Simulation summary

Formula, System, Functional, Remark, out-of-plane IR intensity per cell [km/mol]
α-cristobalite SiO2(101) with 4.9 single silanols per nm², "band of the O-H stretch of weakly hydrogen-bonded OH bonded to Si (2 modes per cell) at the reacting site before the step O-HfCl3* + HCOOH → O-HfCl2(O2CH)* + HCl (earlier: HfCl4 binds at O-H and loses Cl as HCl), 1.6 nm² cell", DFT-PBEsol, not checked against measurements, 140